Computed values

tetragonal AlNiSc2(110) surface [No. 123], film 11.3 angstroms in thickness by HSE06 → computed band gap 0.00 eV
orthorhombic SnTiS3Se(110) surface [No. 44], film 10.1 angstroms in thickness by optB88-vdW → CBM depth below vacuum 5.34 eV
tetragonal Pt3V2 [No. 139] by r²SCAN+SOC → mean density of states in a window of roughly ±0.2 eV centred on E_F 0.671 states/eV per atom
orthorhombic Cu3Al5Pt4Ta2Ti2 [No. 42] by PET-OMat-S (machine-learned potential) (remark: doubtful: the cell and its end members may not have kept one structure) → mixing energy relative to TiTaPt2Al4 and TiTaPt2Cu4 in the Pmm2 structure -18.90 meV atom⁻¹
Sr4Nb3SbO14 [Cm] by r2SCAN → average electron effective mass 1.62 m_0
rhombohedral NiNaAsO4 [No. 148], tin on the arsenic site (Sn_{As}), 1/6 substitution by r²SCAN+rVV10 → net magnetic moment of the simulation cell (spin only) 11 Bohr magnetons, highest spin moment of any atom 1.669 Bohr magnetons
monoclinic TiLu2MgO6 [No. 14], neutral titanium vacancy (V_{Ti}), 40-atom supercell by r²SCAN50 → computed energy gap between occupied and unoccupied states 4.969 eV, net magnetic moment of the simulation cell (spin only) 4 Bohr magnetons, highest spin moment of any atom 0.846 Bohr magnetons
orthorhombic FeLa3C3 [No. 63] by PET-OMat-S (machine-learned potential) → atomic volume 18.5 Å³/atom